DFT results

crystal  space group  method  result
GeOSe  Cc, No. 9  r²SCAN  O NQCC (absolute value) 7.51 MHz; highest NQR transition frequency for O 2.15 MHz; V$_{zz}$(Se) -42.3 ×10²¹ V/m²; asymmetry parameter of the electric field gradient at Se 0.56
RuLiRbCl$_{6}$  P312, No. 149  r2SCAN+rVV10  Li NQCC (absolute value) 0.018 MHz; highest NQR transition frequency for Li 0.009 MHz; V$_{zz}$(Ru) -21.4 ×10²¹ V/m²; asymmetry parameter of the electric field gradient at Ru 0.00; Ru NQCC (absolute value) 238 MHz; highest NQR transition frequency for Ru 71.3 MHz
CdSeCl  P2/m, No. 10  r2SCAN+rVV10  Cl NQCC (absolute value) 18.3 MHz; highest NQR transition frequency for Cl 9.21 MHz
Sr4GdBiO8  P2/m  r²SCAN  Bi NQCC (absolute value) 514 MHz; highest NQR transition frequency for Bi 83.0 MHz